## amorphous oxide with a metal composition of In:Ga:Zn = 3:2:1, Zn atom (neighbours O at 1.93, 2.01, 2.09, 2.15 and 2.21 Å; nearest metal In at 3.07 Å), defect-free, quenched sample 1
LAK ΔSCF on r2SCAN geometries results
remark: not checked against measurements; a learned potential made the glass
Zn 2p XPS binding energy shift vs. the mean over Zn atoms in the defect-free film: -0.10 eV

## CCHCHC on Ir(211) with 5.5 preadsorbed O atoms per nm², 1.09 nm² cell
optB88-vdW//rev-vdW-DF2 results
remark: the same calculation in rev-vdW-DF2 missed its lab check on clean surfaces
formation energy w.r.t. CH₄(g) + H₂(g): 4.54 eV
change in adsorption energy relative to the clean surface (positive = weaker binding): 0.62 eV

## bare TiN(100) versus amorphous SiO2 with 4.1 OH per nm², initial uptake of bis(ethylbenzene)molybdenum after the inhibitor 3-hexyne (100 Pa; a full layer wherever it stays), precursor at 10 Pa
transition-state theory on rev-vdW-DF2//r2SCAN+rVV10 (no better than guessing on published processes) results
remark: this method missed its lab check on sticking probabilities; first steps on ideal surfaces, not a film's selectivity; one patch of a glass that a learned potential made; the limits are for a further step that takes 1 s or no time; the slab has a lower form; this approach missed its lab check on selectivity; uptake on SiO2 is rough; uptake on TiN(100) may be too low
log₁₀ of uptake rate on TiN(100) over SiO₂ (lower limit, 150 °C): -0.6
log₁₀ of uptake rate on TiN(100) over SiO₂ (lower limit, 250 °C): -0.5
upper bound on log10(r_TiN(100)/r_SiO₂) at 150 °C: 1.8
upper bound on log10(r_TiN(100)/r_SiO₂) at 250 °C: 4.1

## amorphous InGaZnO4 of low density (5.53 g/cm³), Ga atom (bonded to 4 O; 3.47 Å from the defect) at interstitial H (charge -1; as H on metal; nearest metals Ga at 1.7 Å, Ga at 2.0 Å, Zn at 2.9 Å, Ga at 2.9 Å and Ga at 3.4 Å)
HSE06 on r2SCAN geometries results
remark: such values missed their lab check; a learned potential made the glass; usually not the lowest form at this charge; includes a lasting rearrangement of the glass
⁷¹Ga quadrupolar coupling constant C_Q: 8.8 MHz

## AlN, Na at the Al position, charge -2, atom: N with 3 Al at 1.80 to 1.81 Å and 1 Na at 2.17 Å, 2.2 Å from the defect
r2SCAN ΔSCF results
remark: such values missed their lab check
EB(N 1s) − EB(N 1s, perfect crystal): -2.27 eV
initial-state N 1s binding-energy shift with respect to the pristine crystal: -2.27 eV
final-state term of the N 1s CLS (referenced to the defect-free bulk): 0.00 eV

## gaseous CoI, name: cobalt monoiodide
ωB97X-D3(BJ) results
distance between the cobalt and iodine atoms: 2.402 Å

## free pair of neutral chlorine and bromine atoms, lowest electronic state found, classical scattering by the repulsive part of the potential, Cl striking Br at rest, by laboratory energy
scalar-relativistic r2SCAN results
remark: not checked against measurements
nuclear stopping cross section at 144 eV: 239 eV Å²
nuclear stopping cross section at 433 eV: 425 eV Å²
nuclear stopping cross section at 1444 eV: 683 eV Å²
nuclear stopping cross section at 4331 eV: 981 eV Å²

## Si3Ge (P-4m2) with Sn on 3.12% of the Ge sites (3.8×10²⁰ cm⁻³), ordered alloy, periodic array of neutral dopants, at the undoped r2SCAN lattice, no spin-orbit coupling
r2SCAN meta-GGA results
remark: not checked against measurements
Ω_cell × rms electron–dopant matrix element Mkk′ for k and k′ 0.57 Å⁻¹ apart at 0.21 eV from the band edge: 2 eV Å³

## free pair of neutral calcium and thallium atoms, lowest electronic state found, head-on collision, by centre-of-mass energy
scalar-relativistic LDA results
remark: not checked against measurements; lacks spin-orbit coupling, which matters here
distance of closest approach at 1 eV: 2.250 Å
distance of closest approach at 3 eV: 2.052 Å
distance of closest approach at 10 eV: 1.759 Å
distance of closest approach at 30 eV: 1.463 Å
distance of closest approach at 100 eV: 1.143 Å

## hexafluoroacetylacetone (enol) adsorbed on bare cubic TaN(100), distorted, coverage 0.65 per nm², intact
r2SCAN+rVV10 results
remark: the thin slab distorts; the surface is metastable, as it has a lower form
shortest C_ads–Ta_surf bond distance: 2.34 Å
shortest O_ads–Ta_surf bond distance: 2.10 Å
largest-magnitude change in C-O bond length on adsorption (signed): 0.185 Å
largest C-C bond length change, adsorbed minus free molecule: 0.118 Å
largest-magnitude change in O-H bond length on adsorption (signed): -0.034 Å

## dissociation of adsorbed BHCl₂ into adsorbed BHCl and Cl on Mo(321)
harmonic transition-state theory on r2SCAN+rVV10//rev-vdW-DF2 results
remark: the same calculation in rev-vdW-DF2 missed its lab check on barriers
log10(kf/s⁻¹) at 200 °C: 12.2
log10(kf/s⁻¹) at 300 °C: 12.4
log10(kf/s⁻¹) at 400 °C: 12.4
common logarithm of the rate constant of the back reaction in s⁻¹ per site, at 300 °C and unit coverages: -1.1
log10 of the reactive sticking coefficient at 300 °C: 0.0

## the gas-phase abstraction WF5 + H → WF4 + HF
ωB97X-D3(BJ) results
length of the reacting W–F bond in the first reactant: 1.84 Å
Mayer bond index for the W-F bond that reacts in the first reactant: 1.07
Hirshfeld partial charge on the W atom of the first reactant: 0.94 e

## amorphous oxide with a metal composition of In:Ga:Zn = 4:2:3, O atom (bonded to 1 In, 1 Ga and 2 Zn; 3.56 Å from the defect) at interstitial H (charge -1; as a hydroxyl; nearest metals Ga at 2.4 Å, Zn at 2.6 Å, Zn at 2.8 Å, In at 2.9 Å and Ga at 3.0 Å)
HSE06 on r2SCAN geometries results
remark: such values missed their lab check; a learned potential made the glass; metals trap two of the electrons, and in HSE06 such forms are almost never as stable as charge +1
¹⁷O quadrupole coupling C_Q (eQV_zz/h): 3.48 MHz

## CoSi₂ in Fm-3m, free-standing (100) slab, 1.24 nm thick,, 9 atomic layers, both faces Si-terminated
r2SCAN meta-GGA results
optimized spacing between layers 1 and 2, counted from the top surface: 1.293 Å
optimized spacing between layers 2 and 3, counted from the top surface: 1.344 Å
optimized spacing between layers 3 and 4, counted from the top surface: 1.312 Å

## gaseous BCl2(OSiMe3), name: dichloro(trimethylsiloxy)borane
ωB97M-V//ωB97X-D3(BJ) results
carbon 2p content of the orbital vacated by vertical electron removal: 51 %
oxygen 2p content of the orbital vacated by vertical electron removal: 18 %
silicon 3p content of the orbital vacated by vertical electron removal: 10 %
chlorine 3p content of the orbital vacated by vertical electron removal: 10 %
hydrogen 1s content of the orbital vacated by vertical electron removal: 6 %
rms radius of the hole orbital for vertical ionization: 2.2 Å

## rutile TiO2 with 1 Sn for Ti in 8 formula units, (110) film clamped to the lattice of IrO2, space group P1, the ideal rutile cell's axes a ≤ b, single domain at 0 K and fixed strain
DFT (PBEsol) results
remark: the same calculation in r2SCAN+rVV10 missed its lab check; the cell is polar, so this may be a frozen ferroelectric's response; undoped rutile TiO2 comes out much too soft
lowest principal static dielectric constant: 92.3
intermediate principal static dielectric constant: 155
largest principal component of the total (electronic + ionic) static dielectric tensor: 370

## m-ZrO₂, Os at the Zr position, net spin 1 μB at charge +3 and 2 μB at charge +2
DD-r2SCAN results
remark: such values missed their lab check
luminescence band width at 0 K for capture of an electron by the defect with charge +3: 0.53 eV

## gaseous Bi(vinyl)3, name: trivinylbismuth
CCSD(T)//ωB97X-D3(BJ) results
remark: not checked against measurements
vertical ionisation energy (VIE): 8.45 eV
AIE: 8.03 eV

## Si₂Ge≡Ge• centre near the SiO₂/relaxed Si₀.₅Ge₀.₅(001) interface, 0.9 Å into the Si0.5Ge0.5 from interface 1, total charge 0, reaction: Ge• + H2O → Ge-OH + H
HSE06 hybrid DFT results
remark: one path at one site in one model; the released atom ends up bonded, not free; not checked against measurements
forward activation energy: 1.04 eV

## Ru(0001) with no preadsorbed species, gain peak (mostly the C-N stretch of NH bonded to C and Ru) in the infrared difference spectrum (after less before, reacting groups only, field normal to the surface, 20 cm-1 line width) of the step aniline → NHPh* + H* (aniline dissociates at a bond to H), 1.0 nm² cell
r2SCAN+rVV10 results
remark: such values missed their lab check in r2SCAN+rVV10; the product may have lower forms
harmonic vibrational wavenumber ν̃: 1270 cm-1

## RuO₄ adsorbed on the α-cristobalite SiO₂ (101) surface with 2.4 OSiMe3 nm⁻² and 2.4 OH nm⁻², coverage 0.61 per nm², intact
CCSD(T)-corrected RPA+rSE//r2SCAN+rVV10 results
remark: not checked against measurements; one of several forms of this termination; at best metastable, as a reacted form is lower in r2SCAN+rVV10
adsorption energy, defined as E(adsorbate/surface) − E(surface) − E(free adsorbate): -0.60 eV

## amorphous In-Ga-O with In:Ga = 1:1, O atom (bonded to 1 In and 2 Ga at 1.83 to 2.23 Å), defect-free, quenched sample 2
LAK on r2SCAN geometries results
remark: such values missed their lab check; a learned potential made the glass
¹⁷O quadrupole coupling C_Q (eQV_zz/h): 6.20 MHz

## a bilayer of WSSe (S-W-Se from the bottom) on MoSSe (S-Mo-Se from the bottom) in AbA CbC stacking, sites lettered from the bottom, anions in capitals, strained to a common lattice
optB86b-vdW results
remark: not checked against measurements
Δφ (electrostatic potential in vacuum, above minus below): 1408.3 mV
interlayer shear mode frequency in the rigid-layer approximation: 12.6 cm-1
interlayer breathing mode frequency in the rigid-layer approximation: 27.3 cm-1

## Al₂O₃(0001) (α phase, clean surface), Ru atom (bonded to 10 C, and to Al of the surface) of intact adsorbed Ru(EtCp)2, coverage 0.73 per nm²
PBEsol ΔSCF on r2SCAN+rVV10 geometries results
remark: not checked against measurements; less sure for a transition metal in a compound
core-level Ru 3d5/2 binding-energy shift (relative to Ru bonded to 10 C in gaseous Ru(EtCp)2): 0.63 eV